DFT results

tetragonal NdSi₄Sr [I-4m2, tetragonal] / r2SCAN / density 4.38 g/cm³ / energy above competing phases 6 meV/atom / states at Fermi level 0.31 per eV per atom
alpha-SrSiO3 [C2/c] / r2SCAN / density 3.65 g/cm³ / energy above competing phases -57 meV/atom / cohesive energy 6.25 eV/atom [lab value: density 3.65 g/cm³ (monoclinic)]
PbLu2S4 [Pnma] / r2SCAN+rVV10 / density 6.97 g/cm³ / energy above competing phases -20 meV/atom / cohesive energy 5.37 eV/atom [lab value: PbLu2S4 (phase not stated): density 6.964 g/cm³ (orthorhombic, X-ray density)]
cubic La₁₂Ni₆Pb [Im-3, cubic] / r2SCAN / density 6.85 g/cm³ / energy above competing phases -9 meV/atom / cohesive energy 4.41 eV/atom / states at Fermi level 1.11 per eV per atom